| crystal | space group | case | method | result |
|---|---|---|---|---|
| C4H3ClN2 | P21/c | - | ωB97X | calculated band-gap energy 9.6 eV |
| chromium germanide Cr7Ge | Pm-3 | (111)-plane biaxial strain: +1% | mBEEF | D(E) averaged from about 0.2 eV below to about 0.2 eV above E_F 0.772 states/eV per atom |
| CH5NO2 | Pc | at a pressure of 1 GPa | rVV10 | volume 8 Å^3/atom |
| intermetallic LiHfRhPb | F-43m | - | PBEsol | Poisson's ratio from the Hill-averaged bulk and shear moduli 0.305; speed of sound (longitudinal, polycrystalline) 4.128 km s⁻¹; polycrystalline shear wave velocity 2.185 km s⁻¹; Debye temperature from elastic wave velocities 283.6 K |
| infinite-layer CuSrO2 | P4/mmm | under uniaxial strain of -0.75% in the [001] direction | PBEsol | D(E) averaged from about 0.2 eV below to about 0.2 eV above E_F 0.181 states/eV per atom; average v_F 6.675 10⁵ m/s; total energy per atom referenced to zero strain 0.467 meV per atom; uniaxial stress (+ tensile, − compressive) -1.236 GPa |
| copper silver molybdenum telluride CuAg3Mo2Te8 | F222 | (010)-plane biaxial strain: +2% | rev-vdW-DF2 | total energy per atom referenced to zero strain 4.156 meV per atom; average in-plane normal stress (+ tensile, − compressive) 1.105 GPa |
| Ca2GeS4 | P21/m | lattice fixed to that of Sr2GeS4 | TASK | calculated direct band gap 3.375 eV |
| TaAsSe | P4/nmm | - | HSE06 | D(E) averaged from about 0.2 eV below to about 0.2 eV above E_F 0.435 states/eV per atom |